triclinic bikitaite (LiAlSi2O6·H2O): theory against experiment

Density. Calculations give 2.3 g/cm³ with DFT (r2SCAN). In the lab it is 2.28 g/cm³ (bikitaite, calculated from X-ray cell).